| Crystal | Symmetry | System | Method | Result | experimental value |
|---|---|---|---|---|---|
| WIr2Al | P4/mmm | (110) surface, 10.0 Å film | GGA-PBEsol | electronic density of states near the Fermi level (within about 0.2 eV) 0.660 states/eV per atom | - |
| tetragonal ordered MgSe0.5Te0.5 | No. 123 | (110) face, 17.1 Å film | HSEsol | calculated band-gap energy 1.67 eV | - |
| Rb3K3Pd3SiC5 | P31m | close pair | GGA-PBEsol | defect–defect interaction energy (negative if attractive) -0.588 eV | - |
| tetragonal lithium calcium arsenide (LiCaAs) | No. 129 | - | MACE-MPA-0+D3(BJ) (machine-learned potential) | compression modulus 49 GPa | - |
| monoclinic Mg7PTe8 | No. 8 | far pair | HSE | d_min(P–P) 5.588 angstrom | - |
| Hf3O | P6322 | (11-20) surface, 13.8 Å film | r2SCAN+D3(BJ) | electronic density of states near the Fermi level (within about 0.2 eV) 0.633 states/eV per atom | - |
| tetragonal hafnium germanide (Hf3Ge2) | No. 127 | (101) face, 9.7 Å film | GGA-PBEsol | surface formation energy 2.33 J/m2 | - |
| wurtzite-stannite Cu2HgGeS4 | Pmn21 | P substituting for S (site 3 of 3), 1 in 16 | HSE | calculated max. energy gap near EF 1.068 eV; calculated HOMO-LUMO gap 0.000 eV | undoped Cu2HgGeS4 (high-temperature orthorhombic, Pmn21): band gap = 1.6 eV |
| tetragonal Sr2Cu2SSeF2 | No. 99 | Va_F⁰ center, 32-atom cell | GGA-PBEsol | net μ_spin per cell 0.926 μ_B; maximum local spin moment 0.031 μ_B | - |
| monoclinic PtS2O8 | No. 12 | Va_O⁰ center (site 3 of 3), 33-atom cell | r2SCAN+D3(BJ) | mean outward displacement of first-shell atoms from the defect site -0.128 angstrom; maximum host-atom displacement Δr_max 0.405 angstrom | - |
| monoclinic intermetallic Hf2Fe7 | No. 12 | - | r²SCAN | lattice parameter a 4.814 angstrom; cell parameter along the b axis 8.403 angstrom; lattice parameter c 6.327 angstrom | - |
| orthorhombic tantalum molybdenum vanadium sulfide (Ta2MoVS8) | No. 25 | S_Ta⁰ center (site 1 of 2), 24-atom cell | r2SCAN+D3(BJ) | electronic density of states near the Fermi level (within about 0.4 eV) 0.298 states/eV per atom; spin polarization P close to the Fermi level -16.60 %; net μ_spin per cell 4.284 μ_B; maximum local spin moment 1.302 μ_B | - |
| monoclinic intermetallic Mg7In | No. 12 | In_i⁰ center, 32-atom cell | r2SCAN+SOC | electronic density of states near the Fermi level (within about 0.4 eV) 0.371 states/eV per atom | - |
| cubic Li4YLu3Pt4Ge4 | No. 215 | - | HSE | formation enthalpy -0.96 eV/atom | - |
| orthorhombic rubidium cadmium zirconium fluoride (RbCdZrF7) | No. 63 | Hg_Cd center, 1 in 4 | DD-RSH-CAM | calculated max. energy gap near EF 10.26 eV; calculated HOMO-LUMO gap 10.26 eV | - |
| trigonal rubidium lithium cobalt chloride (Rb2LiCoCl6) | No. 164 | Va_Cl⁰ center, 30-atom cell | r2SCAN+rVV10 | net μ_spin per cell 11 μ_B; maximum local spin moment 2.859 μ_B | - |